DFT results

We ran PET-OMAD-S (machine-learned potential) on Al2CuAg (P-6m2, No. 187) and found that its energy of formation is -0.10 eV/atom.

We ran DFT-PBEsol on half-Heusler CoZrAs and found that its energy of formation is -0.94 eV/atom.

When ZnCuO2 (I-42d, No. 122) is calculated with AM05 (remark: doubtful: it includes the strain energy of another functional's geometry), the energy of formation is -0.85 eV/atom.

When HfSnTiN3 (I4mm) is calculated with r2SCAN+SOC (remark: doubtful: it includes the strain energy of another functional's geometry), the energy of formation is -0.89 eV/atom.

When Hg3PbF8 (Pm-3m) is calculated with DFT (LDA), the energy of formation is -1.86 eV/atom.

We ran DFT-PBEsol on AuCu3-type ScIn3 (Pm-3m) and found that its energy of formation is -0.37 eV/atom.

We ran DFT-r2SCAN on A15 OsNb3 and found that its energy of formation is -0.31 eV/atom.

We ran DFT-PBEsol on BiInAu (P4/nmm, No. 129) and found that its energy of formation is -0.12 eV/atom.

When In2Cd (Fm-3m, No. 225) is calculated with DFT-r2SCAN, the energy of formation is 0.01 eV/atom.

We ran DFT (LDA) on ZnSc3C (Pm-3m, No. 221) and found that its energy of formation is -0.44 eV/atom.

When OsS2 (P4_2/mnm, No. 136) is calculated with DFT-PBE (remark: doubtful: it includes the strain energy of another functional's geometry), the energy of formation is -0.19 eV/atom. Experiment gives OsS2 (Pa-3) a formation enthalpy of -35.3 kcal/mol (298 K).

When TaC (P-62m, No. 189) is calculated with MS2 (remark: doubtful: it includes the strain energy of another functional's geometry), the energy of formation is -0.06 eV/atom. Measurements on TaC (rock-salt, Fm-3m) find a formation enthalpy of -144.8 kJ/mol, or -0.7504 eV/atom (298 K).

When PbSiGe2 (P-4m2, No. 115) is calculated with DFT (LDA), the energy of formation is 0.20 eV/atom.

We ran DFT-PBE on ordered CuI0.75Cl0.25 (P-43m, No. 215) and found that its energy of formation is -0.27 eV/atom.

We ran PBE+D4 on ordered Cs0.25Rb0.75H (Pm-3m, No. 221) and found that its energy of formation is -0.25 eV/atom.

When ZnBeSeTe (R3m, No. 160) is calculated with DFT (LDA), the energy of formation is -0.54 eV/atom.